* aqueous cleavage of the In-O bond of [In(OH)3-OSi(OH)3]⁻ (a cluster model of a silicate of In) by H2O2 (keeping its O-O bond), 3 further explicit waters, etchant at 1 mol/L, a path on which the metal first binds the new group: r²SCAN-D4/SMD//B3LYP-D4 (remark: this method missed its lab check; includes the metal's uptake of water; the metal may hold too few waters; forms with a further bridge, which can be much lower, were left out) reactant-complex free energy at 25 °C, referenced to the free reactants -19.0 kJ mol⁻¹, ΔG of TS1 for In-O bond formation at 25 °C with respect to the separate reactants -8.0 kJ mol⁻¹, free energy of intermediate 1 (bond not yet cleaved, new ligand other than water bound to the metal) at 25 °C with respect to the separated reactants -14.2 kJ mol⁻¹, G(TS2, 2 H transfers) − G(separated reactants) at 25 °C 1.9 kJ mol⁻¹, Gibbs free energy of the second intermediate (bond intact, new non-water ligand on the metal) relative to the separated reactants at 25 °C 3.8 kJ mol⁻¹, TS3 free energy vs. free reactants (In-O bond rupture, 25 °C) 12.4 kJ mol⁻¹
* the gas-phase protolysis Ru(EtCp)2 + HCOOH → Ru(EtCp)(HCOO) + EtCpH, EtCpH: 1-ethylcyclopentadiene: PW6B95-D3(BJ)//ωB97X-D3(BJ) (remark: the same calculation in ωB97M-V missed its lab check on activation energies; the saddle lies below the separated products) enthalpy of the singlet transition state relative to the separated reactants at 298 K 164.9 kJ mol⁻¹
* (001)-oriented monoclinic HfO$_{2}$ between (001)-oriented Ti$_{3}$AlC electrodes, Al atom (bonded to 8 Ti at 2.66 to 2.78 Å and 1 La at 3.31 Å; bonded to the added La; 0.4 Å into the electrode from the electrode's outer plane) at La on Hf's site (2.8 Å into the monoclinic HfO2(001) from the electrode's outer plane) in a stack: LAK ΔSCF on r²SCAN geometries (remark: atoms' shifts narrowly missed their lab check; one small model of the interface; the stack's own moments are left out; the frozen core made Al's shifts 12% off in test molecules) Al 2p BE shift vs. the same atom without the defect -0.16 eV
* amorphous In-Ga-O with In:Ga = 1:1, O atom (bonded to 3 In and 1 Ga; 3.13 Å from the defect) at an O vacancy holding one H (charge +1; as H on metal; the missing O was bonded to 3 In; nearest metals In at 2.0 Å, In at 2.2 Å, In at 2.5 Å, Ga at 3.4 Å and In at 3.4 Å): r2SCAN (remark: not checked against measurements; a learned potential made the glass; without the cell's charged background, about 0.2 eV higher per unit of positive charge; with the core hole its sign may differ) initial-state ΔBE(O 1s) vs. the O mean in the defect-free film 0.59 eV, O 1s binding energy shift without final-state effects, relative to the same atom in the absence of the defect 0.27 eV
* gaseous Cu(thd), name: (2,2,6,6-tetramethyl-3,5-heptanedionato)copper: ωB97X-D3(BJ) Cu(center)–O(ligand) distance 1.909 Å, angle between two Cu–O bonds 111 degrees
* surface dissociation step CH$_{3}$CO* + * → CH$_{3}$C* + O* on Al/Rh-terminated RhAl(110): rev-vdW-DF2 (remark: not checked against measurements) ΔE$_{r}$ (each adsorbed species calculated separately) 0.08 eV
* Sc-doped wurtzite GaN with Sc on 50% of cation sites, confined to alternate (0001) planes, stress-free, Ga24Sc24N48 cell, lowest unconstrained path found for polarization reversal in 48 formula units: PBEsol (remark: not checked against measurements) ferroelectric switching barrier 62.6 meV per formula unit
* Gd,Ce-codoped polar orthorhombic (Pca2_1) ZrO$_{2}$ with Gd on 6.25% and Ce on 3.12% of the cation sites and compensating vacancies on 1.56% of the O sites, stress-free, one quasi-random Zr29Gd2CeO63 cell: HSE06 (remark: not checked against measurements) one third of the trace of the optical dielectric tensor 4.65